Calculated properties

Task: estimate the HSE06+rVV10 on r2SCAN+rVV10 geometries result for one Re atom on substrate-free monolayer 1H-MoS2 with an isolated O_S point defect in the top S sublayer (at its adsorption site for approach from above, sheet supercell of 81 atoms).
Answer: highest occupied level relative to vacuum on the atom side -5.59 eV and ε_LUMO relative to E_vac on the atom's side -4.42 eV